First-principles data

We ran r²SCAN on Ru2Rh6Pt (C2/m) and found that its plasma energy is 6.28 eV, its rms electron group velocity at E$_{F}$ is 4.44 ×10⁵ m/s, its product of electrical resistivity ρ and carrier mean free path λ is 6.06 ×10⁻¹⁶ Ω m², its lowest plasma frequency ω$_{p}$ is 5.76 eV, its largest principal plasma frequency is 6.55 eV and its resistivity–mean free path product along the best axis is 5.70 ×10⁻¹⁶ Ω m². We ran r²SCAN on Sc$_{2}$Zr$_{2}$BiSb (I4mm) and found that its plasma energy is 3.28 eV, its rms electron group velocity at E$_{F}$ is 3.05 ×10⁵ m/s, its product of electrical resistivity ρ and carrier mean free path λ is 15.3 ×10⁻¹⁶ Ω m², its lowest plasma frequency ω$_{p}$ is 2.46 eV, its largest principal plasma frequency is 3.63 eV and its resistivity–mean free path product along the best axis is 12.3 ×10⁻¹⁶ Ω m². We ran r²SCAN on Sc5Si2S2 (Cmce) and found that its plasma energy is 2.14 eV, its rms electron group velocity at E$_{F}$ is 2.20 ×10⁵ m/s, its product of electrical resistivity ρ and carrier mean free path λ is 25.3 ×10⁻¹⁶ Ω m², its lowest plasma frequency ω$_{p}$ is 1.98 eV, its largest principal plasma frequency is 2.42 eV and its resistivity–mean free path product along the best axis is 20.3 ×10⁻¹⁶ Ω m². When MgPd$_{5}$Bi (P4/mmm) is calculated with r²SCAN, the plasma energy is 4.82 eV, the rms electron group velocity at E$_{F}$ is 6.65 ×10⁵ m/s, the product of electrical resistivity ρ and carrier mean free path λ is 15.9 ×10⁻¹⁶ Ω m², the lowest plasma frequency ω$_{p}$ is 4.49 eV, the largest principal plasma frequency is 5.42 eV and the resistivity–mean free path product along the best axis is 14.2 ×10⁻¹⁶ Ω m². When CsTl$_{2}$TeSe (P2$_{1}$/m) is calculated with r2SCAN+rVV10, the plasma energy is 2.30 eV, the rms electron group velocity at E$_{F}$ is 7.09 ×10⁵ m/s, the product of electrical resistivity ρ and carrier mean free path λ is 66.0 ×10⁻¹⁶ Ω m², the lowest plasma frequency ω$_{p}$ is 0.34 eV, the largest principal plasma frequency is 3.91 eV and the resistivity–mean free path product along the best axis is 22.9 ×10⁻¹⁶ Ω m². When CrFe$_{7}$Al$_{4}$ (P-3m1) is calculated with r²SCAN, the plasma energy is 2.42 eV, the rms electron group velocity at E$_{F}$ is 2.21 ×10⁵ m/s, the product of electrical resistivity ρ and carrier mean free path λ is 22.3 ×10⁻¹⁶ Ω m², the lowest plasma frequency ω$_{p}$ is 1.11 eV, the largest principal plasma frequency is 2.86 eV and the resistivity–mean free path product along the best axis is 16.8 ×10⁻¹⁶ Ω m². When Pd7SnP2Te2 (I4/mmm) is calculated with r²SCAN, the plasma energy is 4.71 eV, the rms electron group velocity at E$_{F}$ is 6.70 ×10⁵ m/s, the product of electrical resistivity ρ and carrier mean free path λ is 17.4 ×10⁻¹⁶ Ω m², the lowest plasma frequency ω$_{p}$ is 1.02 eV, the largest principal plasma frequency is 5.72 eV and the resistivity–mean free path product along the best axis is 11.9 ×10⁻¹⁶ Ω m². When Ti4GaSi (P4/mcc) is calculated with r²SCAN, the plasma energy is 2.97 eV, the rms electron group velocity at E$_{F}$ is 2.77 ×10⁵ m/s, the product of electrical resistivity ρ and carrier mean free path λ is 16.6 ×10⁻¹⁶ Ω m², the lowest plasma frequency ω$_{p}$ is 2.63 eV, the largest principal plasma frequency is 3.55 eV and the resistivity–mean free path product along the best axis is 11.2 ×10⁻¹⁶ Ω m².